Simulation summary

We ran transition-state theory on ωB97M-V//r2SCAN+rVV10 on the reaction O-H* + RuCp2 → O-Ru(C5H5)* + CpH (RuCp2 = bis(cyclopentadienyl)ruthenium) at a full inhibitor layer of (dimethylamino)trimethylsilane (bound by SiMe3(NMe2) + H* → SiC3H9* + C2H7N; 2.8 per nm²), less one molecule per cell, on amorphous SiO₂ surface with an OH density of 4.1 nm⁻² (A = 1.45 nm², P = 10 Pa) (remark: not checked against measurements; one patch of a glass that a learned potential made; the slab has a lower form; with estimated vibrations) and found that its log10(r_net / s⁻¹) per site at 150 °C, competing reactions neglected is -21.5, its log10(r_net / s⁻¹) per site at 250 °C, competing reactions neglected is -17.6 and its log10(r_net / s⁻¹) per site at 350 °C, competing reactions neglected is -14.9.

When the reaction [C2H6N]* + Ru(EtCp)2 → EtCp* + [C2H6N]Ru(EtCp) (Ru(EtCp)2 = bis(ethylcyclopentadienyl)ruthenium) at a full inhibitor layer of bis(dimethylamino)dimethylsilane (bound by SiMe2(NMe2)2 → SiC4H12N* + C2H6N*; 1.1 per nm²), less one molecule per cell, on bare TiN(100) slab (A = 1.78 nm², P = 10 Pa) is calculated with transition-state theory on r2SCAN+rVV10 (remark: not checked against measurements; from a constrained structure, not a true saddle; the separated products may be too high; with estimated vibrations), the log10(r_net / s⁻¹) per site at 150 °C, competing reactions neglected is -25.4, the log10(r_net / s⁻¹) per site at 250 °C, competing reactions neglected is -19.9 and the log10(r_net / s⁻¹) per site at 350 °C, competing reactions neglected is -16.2.

When the reaction Hf(NMe2)4 → C8H23HfN4* + H* (by C-H scission; Hf(NMe2)4 = tetrakis(dimethylamido)hafnium) at a full inhibitor layer of benzotriazole (bound by benzotriazole → C6H5N3*; 2.0 per nm²) on bare W(110) (1.48 nm² cell, gas at 10 Pa) is calculated with transition-state theory on rev-vdW-DF2//r2SCAN+rVV10 (remark: not checked against measurements; assumes that the H is carried off; with estimated vibrations), the log10(r_net / s⁻¹) per site at 150 °C, competing reactions neglected is -4.4, the log10(r_net / s⁻¹) per site at 250 °C, competing reactions neglected is -4.9 and the log10(r_net / s⁻¹) per site at 350 °C, competing reactions neglected is -5.1.

When the reaction O-H* + MoCl5 → O-MoCl4* + HCl at a full inhibitor layer of (dimethylamino)trimethylsilane (bound by SiMe3(NMe2) + H* → SiC3H9* + C2H7N; 2.8 per nm²) on Cu₂O(100) model of the Cu native oxide, with 5.6 bridging OH sites per nm² (A = 1.43 nm², P = 10 Pa) is calculated with transition-state theory on HSE06-D3(BJ)//r2SCAN+rVV10 (remark: not checked against measurements; an unconfirmed saddle; its electronic state is in doubt; the adsorbed precursor is ionized, so this holds only at about one per cell; with estimated vibrations), the log10(r_net / s⁻¹) per site at 250 °C, competing reactions neglected is -13.5, the log10(r_net / s⁻¹) per site at 400 °C, competing reactions neglected is -10.5 and the log10(r_net / s⁻¹) per site at 550 °C, competing reactions neglected is -8.5.

When the reaction [CH3O3S]* + HfCp(NMe2)3 → NMe2* + [CH3O3S]Hf(C5H5)(NMe2)2* (HfCp(NMe2)3 = (cyclopentadienyl)tris(dimethylamido)hafnium) at a full inhibitor layer of methanesulfonic acid (bound by MeSO3H + OH* → CH3SO3* + H2O; 4.2 per nm²) on amorphous HfO₂ surface with an OH density of 6.7 nm⁻² (A = 1.19 nm², P = 10 Pa) is calculated with transition-state theory on optB88-vdW//r2SCAN+rVV10 (remark: not checked against measurements; from a constrained structure, not a true saddle; in the adsorbed product the ligand only bridges to the surface; one patch of a glass that a learned potential made; other bonds change too; the product can fall back, so it assumes a further step that takes 1 s; with estimated vibrations), the log10(r_net / s⁻¹) per site at 150 °C, competing reactions neglected is -18.9, the log10(r_net / s⁻¹) per site at 250 °C, competing reactions neglected is -16.7 and the log10(r_net / s⁻¹) per site at 350 °C, competing reactions neglected is -16.6.

We ran transition-state theory on rev-vdW-DF2//r2SCAN+rVV10 on the reaction N-H* + MoO2(acac)2 → N-MoO(OH)(acac)2* (MoO2(acac)2 = bis(acetylacetonato)dioxomolybdenum) on NH₂/NH-terminated amorphous Si₃N₄ (4.3 NH₂/nm², 4.3 NH/nm²) (A = 2.33 nm², P = 10 Pa) (remark: this method missed its lab check on sticking probabilities; its edge-sharing tetrahedra may be unusually reactive; one patch of a glass that a learned potential made; the product can fall back, so it assumes a further step that takes 1 s; the slab has a lower form; with estimated vibrations) and found that its log10(r_net / s⁻¹) per site at 150 °C, competing reactions neglected is -9.3, its log10(r_net / s⁻¹) per site at 250 °C, competing reactions neglected is -10.6, its log10(r_net / s⁻¹) per site at 350 °C, competing reactions neglected is -11.5 and its log10(r_net / s⁻¹) per site at 450 °C, competing reactions neglected is -12.1.

When the reaction Hf(NEtMe)4 → Hf(NEtMe)3* + NEtMe* (Hf(NEtMe)4 = tetrakis(ethylmethylamido)hafnium) at a full inhibitor layer of butylphosphonic acid (bound by BuPO3H2 → PC4H10O3* + ½ H2; 5.7 per nm²), less one molecule per cell, on clean ruthenium (0001) surface (A = 1.57 nm², P = 10 Pa) is calculated with transition-state theory on rev-vdW-DF2//r2SCAN+rVV10 (remark: not checked against measurements; a surface atom is drawn up, over an unknown barrier; from a constrained structure, not a true saddle; the final products' energy is unknown; the reference layer relaxed to a lower form; with estimated vibrations), the log10(r_net / s⁻¹) per site at 150 °C, competing reactions neglected is -81.0, the log10(r_net / s⁻¹) per site at 250 °C, competing reactions neglected is -66.9 and the log10(r_net / s⁻¹) per site at 350 °C, competing reactions neglected is -57.2.

We ran transition-state theory on optB88-vdW//r2SCAN+rVV10 on the reaction SiMe3(NMe2) → SiC4H12N* + CH3* (SiMe3(NMe2) = (dimethylamino)trimethylsilane) on bare WC(0001), ending in W (A = 0.88 nm², P = 10 Pa) (remark: r2SCAN+rVV10 missed its lab check on sticking probabilities; a lower, reacted state exists; with estimated vibrations) and found that its log10(r_net / s⁻¹) per site at 150 °C, competing reactions neglected is 1.3, its log10(r_net / s⁻¹) per site at 250 °C, competing reactions neglected is 0.2, its log10(r_net / s⁻¹) per site at 350 °C, competing reactions neglected is -0.5 and its log10(r_net / s⁻¹) per site at 450 °C, competing reactions neglected is -1.0.

We ran transition-state theory on rev-vdW-DF2//r2SCAN+rVV10 on the reaction [C4H9S]* + Hf(NMe2)4 → NMe2* + [C4H9S]Hf(NMe2)3 (Hf(NMe2)4 = tetrakis(dimethylamido)hafnium) at a full inhibitor layer of butanethiol (bound by BuSH → C4H9S* + ½ H2; 5.9 per nm²), less one molecule per cell, on bare Mo(110) (1.54 nm² cell, gas at 10 Pa) (remark: not checked against measurements; from a constrained structure, not a true saddle; the final products' energy is unknown; with estimated vibrations) and found that its log10(r_net / s⁻¹) per site at 150 °C, competing reactions neglected is -66.1, its log10(r_net / s⁻¹) per site at 250 °C, competing reactions neglected is -54.6 and its log10(r_net / s⁻¹) per site at 350 °C, competing reactions neglected is -46.8.

We ran transition-state theory on optB88-vdW//r2SCAN+rVV10 on the reaction O-H* + Ru(EtCp)2 → O-Ru(EtCp)* + EtCpH (Ru(EtCp)2 = bis(ethylcyclopentadienyl)ruthenium) at a full inhibitor layer of trimethoxy(propyl)silane (bound by Si(nPr)(OMe)3 + H* → SiC5H13O2* + CH4O; 1.6 per nm²) on amorphous Ta2O5 with 4.7 OH per nm² (1.27 nm² cell, gas at 10 Pa) (remark: not checked against measurements; an unconfirmed saddle; one patch of a glass that a learned potential made; the separated products may be too high; the slab has a lower form; with estimated vibrations) and found that its log10(r_net / s⁻¹) per site at 150 °C, competing reactions neglected is -11.1, its log10(r_net / s⁻¹) per site at 250 °C, competing reactions neglected is -8.2 and its log10(r_net / s⁻¹) per site at 350 °C, competing reactions neglected is -6.7.

We ran transition-state theory on rev-vdW-DF2//r2SCAN+rVV10 on the reaction Ru(EtCp)2 → C14H17Ru* + H* (by C-H scission; Ru(EtCp)2 = bis(ethylcyclopentadienyl)ruthenium) at a full inhibitor layer of benzenethiol (bound by PhSH → C6H5S* + ½ H2; 5.4 per nm²), less one molecule per cell, on clean copper (111) surface (A = 1.48 nm², P = 10 Pa) (remark: not checked against measurements; an unconfirmed saddle; assumes that the H is carried off; the inhibitors move aside, over an unknown barrier; with estimated vibrations) and found that its log10(r_net / s⁻¹) per site at 150 °C, competing reactions neglected is -28.1, its log10(r_net / s⁻¹) per site at 250 °C, competing reactions neglected is -22.8 and its log10(r_net / s⁻¹) per site at 350 °C, competing reactions neglected is -19.2.

We ran transition-state theory on r2SCAN+rVV10 on the reaction O-[C2H6ClSi]* + MoO2Cl2 → O-MoOCl2(O[C2H6ClSi])* at a full inhibitor layer of dichlorodimethylsilane (bound by SiMe2Cl2 + H* → SiC2H6Cl* + HCl; 3.6 per nm²), less one molecule per cell, on amorphous Al₂O₃ surface with an OH density of 7.2 nm⁻² (A = 1.11 nm², P = 10 Pa) (remark: not checked against measurements; one patch of a glass that a learned potential made; the product can fall back, so it assumes a further step that takes 1 s; the slab has a lower form; with estimated vibrations) and found that its log10(r_net / s⁻¹) per site at 250 °C, competing reactions neglected is -4.1, its log10(r_net / s⁻¹) per site at 400 °C, competing reactions neglected is -6.3 and its log10(r_net / s⁻¹) per site at 550 °C, competing reactions neglected is -7.7.

We ran transition-state theory on rev-vdW-DF2//r2SCAN+rVV10 on the reaction N-H* + Mo(NtBu)2(NMe2)2 → N-Mo(NtBu)2(NMe2)* + HNMe2 (Mo(NtBu)2(NMe2)2 = bis(tert-butylimido)bis(dimethylamido)molybdenum) on AlN(0001), with NH2 on three in four of the top Al atoms and NH3 on the rest (1.00 nm² cell, gas at 10 Pa) (remark: this method missed its lab check on sticking probabilities; a lower path may exist; crowded by its periodic images; the polar slab has an unscreened field) and found that its log10(r_net / s⁻¹) per site at 150 °C, competing reactions neglected is -12.5, its log10(r_net / s⁻¹) per site at 250 °C, competing reactions neglected is -11.2, its log10(r_net / s⁻¹) per site at 350 °C, competing reactions neglected is -10.3 and its log10(r_net / s⁻¹) per site at 450 °C, competing reactions neglected is -9.6.

When the reaction O-H* + Ru(EtCp)2 → O-Ru(EtCp)* + EtCpH (Ru(EtCp)2 = bis(ethylcyclopentadienyl)ruthenium) at a full inhibitor layer of butanethiol (bound by BuSH + OH* → C4H9S* + H2O; 3.0 per nm²) on hydroxylated monoclinic ZrO2(-111), with 4.5 bridging OH per nm² (1.33 nm² cell, gas at 10 Pa) is calculated with transition-state theory on ωB97M-V//r2SCAN+rVV10 (remark: not checked against measurements; from a constrained structure, not a true saddle; other bonds change too; with estimated vibrations), the log10(r_net / s⁻¹) per site at 150 °C, competing reactions neglected is -36.9, the log10(r_net / s⁻¹) per site at 250 °C, competing reactions neglected is -30.2 and the log10(r_net / s⁻¹) per site at 350 °C, competing reactions neglected is -25.7.